DFT results

Task: estimate the PBE+D3(BJ) result for AuO2 [Cmcm] (+1.6% uniaxial strain along [100]).
Answer: density of states within about 0.2 eV of the Fermi energy 0.771 states/eV per atom, E(ε) − E(0) 3.518 meV/atom and uniaxial stress (+ tensile, − compressive) 4.945 GPa

Q: What does DFT (PBE) give for the Ag-Co-Sn compound Ag2CoSn [P4/nmm, #129]?
A: The density of states within about 0.2 eV of the Fermi energy is 0.456 states/eV per atom.

Task: estimate the SevenNet-0 (machine-learned potential) result for Cd4SiS6 [Cc] (+5.4% shear strain between [010] and [100]).
Answer: E(ε) − E(0) 3.157 meV/atom and τ 0.768 GPa

Q: What does WC give for Y3InN4 [R-3m]?
A: The mean atomic volume is 14 Å^3/atom.

Q: What does MACE-MPA-0 (machine-learned potential) give for magnesium zinc oxide (Mg3Zn2O5) [R-3m, #166]?
A: The wavenumber of the lowest-lying optical phonon at the Brillouin zone centre (negative if imaginary) is 88.50 cm⁻¹.

Task: estimate the DFT (PBE) result for barium hafnium rhenium oxide (Ba2HfReO6) [P4/mmm, #123].
Answer: mean atomic volume 14 Å^3/atom

Task: estimate the DFT (PBEsol) result for the Ti-Zn compound TiZn [R-3m, #166].
Answer: theoretical density 6.207 g cm⁻³, average nearest-neighbor distance 2.732 Å, unit-cell edge length a 2.732 Å, cell length c 14.06 Å and closest interatomic contact involving zinc 2.732 Å

In the lab, unstrained ScN (Fm-3m) shows a density of 4.298 g/cm³ (X-ray).
Q: What does DFT (PBEsol) give for rock-salt ScN (+2.4% uniaxial strain along [110])?
A: The theoretical density is 4.335 g cm⁻³, the average nearest-neighbor distance is 2.221 Å, the shortest center-to-vertex distance in the N coordination polyhedron is 2.221 Å, the distance from nitrogen to the furthest atom in its first coordination sphere is 2.256 Å and the ⟨ε_⊥⟩ is -0.438 %.

Task: estimate the DFT (PBE) result for Hf2TiN3 [P-3m1].
Answer: density of states within about 0.2 eV of the Fermi energy 0.339 states/eV per atom

Q: What does r2SCAN+rVV10 give for lead magnesium selenide (PbMgSe2) [P-6m2, #187]?
A: The theoretical density is 4.874 g cm⁻³, the average nearest-neighbor distance is 2.648 Å, the unit-cell edge length a is 4.230 Å, the cell length c is 17.12 Å and the avg. NN distance at the Mg site (3 neighbors) is 2.466 Å.

Task: estimate the LAK result for Ga3PAs2 [P6_3mc, #186] (+0.8% biaxial strain in the (10-10) plane) (remark: doubtful).
Answer: effective mass of electrons 0.19 m_0

Task: estimate the CHGNet 0.3.0 (machine-learned potential) result for ReMoN2O2 [Pc, #7].
Answer: bulk modulus 205 GPa

Task: estimate the PET-MAD-S 1.6 (machine-learned potential) result for cubic SrSnO3 [Pm-3m].
Answer: bulk modulus 160 GPa

Q: What does HSE06@PBE give for cadmium magnesium sulfide (Cd2MgS3) [P3m1, #156] (+1.2% biaxial strain in the (0001) plane)?
A: The theoretical smallest direct gap is 2.528 eV.

Q: What does AM05 give for fluorite-type PtAl2?
A: The bulk modulus is 140 GPa.

Q: What does DFT (PBEsol) give for SnSiO4 [C2] (+3% uniaxial strain along [001], other dimensions held) (remark: doubtful)?
A: The m_h* (harmonic average over directions) is 5.892 m_0.